Simulation summary

Task: estimate the RPBE//r²SCAN+rVV10 result for the reaction GeH4(g) + Cl* → H* + GeH3Cl(g) (exchange with a surface group; the two bonds swap partners) at a surface Si atom on Cl-covered Si(110) (1.25 nm² cell) (remark: not checked against measurements; includes the strain of a crowded layer).
Answer: reactant adsorption energy (negative if bound) 0.09 eV, ΔE_rxn from the separated reactants to the separated products -0.61 eV, reaction energy ΔE, separated reactants → adsorbed products (before desorption) -0.47 eV and E_des of the gaseous product -0.14 eV

Q: What does HSE06-D3(BJ)//r²SCAN+rVV10 with a ωB97M-V cluster correction give for the reaction O-H* + SiH2Me2 → O-SiHMe2* + H2 (first ligand exchange) on amorphous SiO2 with 4.1 OH per nm² (1.45 nm² cell) (remark: not checked against measurements; one patch of a glass that a learned potential made)?
A: The E_ads before reaction (negative = bound) is -0.69 eV, the ΔE_rxn (separated reactants → separated products) is -1.31 eV, the ΔE (separated reactants → adsorbed products, before desorption) is -1.37 eV and the desorption energy E_des of the gaseous product is 0.05 eV.